At the PET-OMAD-S (machine-learned potential) level, Cd<sub>2</sub>ZnS<sub>2</sub>Se (space group P3m1) shows an elastic stiffness c44 of 15.93 GPa, a Poisson's ratio (Voigt–Reuss–Hill average) of 0.355, a longitudinal wave velocity of the polycrystalline aggregate of 4.122 km/s, a shear sound speed (polycrystalline) of 1.953 km/s and an elastic Debye temperature θ<sub>D</sub> of 227.2 K.
At the MACE-MPA-0 (machine-learned potential) level, Cs<sub>2</sub>SnGeBr<sub>6</sub> (space group P4/m) shows an elastic stiffness c44 of 8.10 GPa, a Poisson's ratio (Voigt–Reuss–Hill average) of 0.271, a longitudinal wave velocity of the polycrystalline aggregate of 2.961 km/s, a shear sound speed (polycrystalline) of 1.659 km/s and an elastic Debye temperature θ<sub>D</sub> of 163.3 K.
At the PET-OMat-S (machine-learned potential) level, W<sub>2</sub>Nb<sub>2</sub>C<sub>3</sub> (space group I4/mmm) shows an elastic stiffness c44 of 130.7 GPa, a Poisson's ratio (Voigt–Reuss–Hill average) of 0.265, a longitudinal wave velocity of the polycrystalline aggregate of 6.583 km/s, a shear sound speed (polycrystalline) of 3.720 km/s and an elastic Debye temperature θ<sub>D</sub> of 535.3 K.
According to PET-MAD-S 1.6 (machine-learned potential), Sc<sub>3</sub>Ga<sub>2</sub>Al<sub>3</sub>N<sub>8</sub> (space group P3m1) has an elastic stiffness c44 of 56.28 GPa, a Poisson's ratio (Voigt–Reuss–Hill average) of 0.316, a longitudinal wave velocity of the polycrystalline aggregate of 8.203 km/s, a shear sound speed (polycrystalline) of 4.258 km/s and an elastic Debye temperature θ<sub>D</sub> of 617.9 K.
According to SevenNet-l3i5 (machine-learned potential), SnGe<sub>2</sub>S<sub>3</sub> (space group P-3m1) has an elastic stiffness c44 of 44.46 GPa, a Poisson's ratio (Voigt–Reuss–Hill average) of 0.288, a longitudinal wave velocity of the polycrystalline aggregate of 4.616 km/s, a shear sound speed (polycrystalline) of 2.518 km/s and an elastic Debye temperature θ<sub>D</sub> of 299.2 K.
According to MACE-MPA-0 (machine-learned potential), LiOs<sub>2</sub>CuO<sub>6</sub> (space group R32) has an elastic stiffness c44 of 95.46 GPa, a Poisson's ratio (Voigt–Reuss–Hill average) of 0.346, a longitudinal wave velocity of the polycrystalline aggregate of 5.640 km/s, a shear sound speed (polycrystalline) of 2.737 km/s and an elastic Debye temperature θ<sub>D</sub> of 421.5 K.
According to PET-OMat-S (machine-learned potential), ZrW<sub>5</sub>N<sub>6</sub> (space group P-31m) has an elastic stiffness c44 of 272.6 GPa.
According to PET-OMat-S (machine-learned potential), CaTl<sub>2</sub>Si<sub>2</sub> (space group P4mm) has an elastic stiffness c44 of 24.46 GPa, a Poisson's ratio (Voigt–Reuss–Hill average) of 0.275, a longitudinal wave velocity of the polycrystalline aggregate of 3.380 km/s, a shear sound speed (polycrystalline) of 1.882 km/s and an elastic Debye temperature θ<sub>D</sub> of 200.0 K.
According to rigid-ion Morse (force field), BaFe<sub>2</sub>SnO<sub>6</sub> (space group R3) has an elastic stiffness c44 of 53.42 GPa, a Poisson's ratio (Voigt–Reuss–Hill average) of 0.300, a longitudinal wave velocity of the polycrystalline aggregate of 6.147 km/s, a shear sound speed (polycrystalline) of 3.283 km/s and an elastic Debye temperature θ<sub>D</sub> of 474.2 K.
At the PET-OMat-S (machine-learned potential) level, PbFe2TiO6 (space group R3) shows an elastic stiffness c44 of 40.90 GPa, a Poisson's ratio (Voigt–Reuss–Hill average) of 0.336, a longitudinal wave velocity of the polycrystalline aggregate of 5.792 km/s, a shear sound speed (polycrystalline) of 2.881 km/s and an elastic Debye temperature θ<sub>D</sub> of 421.1 K.
At the PET-OMat-S (machine-learned potential) level, Mn2SeTe (space group P-6m2) shows an elastic stiffness c44 of 21.31 GPa.
At the DFT (PBEsol) level, Pd2NCl (space group P-4m2) (on the lattice of Pt2NCl) shows an elastic stiffness c44 of 12.74 GPa, a Poisson's ratio (Voigt–Reuss–Hill average) of 0.396, a longitudinal wave velocity of the polycrystalline aggregate of 4.583 km/s, a shear sound speed (polycrystalline) of 1.900 km/s and an elastic Debye temperature θ<sub>D</sub> of 259.5 K.